Calculated properties

[LAK on r2SCAN geometries] amorphous GaZnO_x (Ga/Zn = 1/2), Zn atom (bonded to 4 O; 3.60 Å from the defect) at an O vacancy holding two H (charge 0; as two H on metals; the missing O was bonded to 1 Ga and 3 Zn; nearest metals Ga at 1.8 Å, Zn at 2.1 Å, Zn at 2.2 Å, Zn at 3.1 Å and Zn at 3.2 Å) (remark: such values missed their lab check; a learned potential made the glass; includes a lasting rearrangement of the glass): ⁶⁷Zn quadrupole coupling C_Q (eQV_zz/h) = -17.4 MHz